Q: What does LDA+U give for the (100) surface of CaZrV2O8 (I-4m2) (3.5 Å film)?
A: The ionization energy is 7.14 eV.